First-principles data

| Compound | Space group | System | Theory | Net spin moment of the cell [μB] | Largest spin moment on one atom [μB] |
|---|---|---|---|---|---|
| CrLaO8P2 | P-3 | neutral vacancy on the O sublattice (V_O) (3-fold site), 36-atom cell | r2SCAN+rVV10 | 9 | 2.556 |